DFT results

compound, space group, functional, mean interband contribution to Im ε between 800 and 2500 nm, mean absorption cross section per unit volume of a small sphere in water at wavelengths from 700 to 1350 nm [μm² per μm³], mean absorption cross section per unit volume of a small sphere in water at wavelengths from 400 to 700 nm [μm² per μm³]
NbO, "Pm-3m, #221", r2SCAN, 19.5, 6.8, 18.4